First-principles data

a-SiO2 (4.1 OH/nm²), reaction C5H9O2* + H2O → tBuCOOH + OH* at a full inhibitor layer of pivalic acid (bound by tBuCOOH + OH* → C5H9O2* + H2O; 2.8 per nm²), 1.45 nm² cell, gas at 10 Pa by transition-state theory on HSE06-D3(BJ)//r2SCAN+rVV10 (remark: r2SCAN+rVV10 missed its lab check on layers' densities and losses; a higher saddle may lie on the way; one patch of a glass that a learned potential made; the slab has a lower form) → Arrhenius activation energy of the reaction from the adsorbed state at 250 °C 0.71 eV, log10 of the rate constant from the adsorbed state in s⁻¹ at 250 °C 3.6, lg(k_rev/s⁻¹), T = 250 °C 4.7, log10 of the fraction of impinging molecules that react at 250 °C -7.6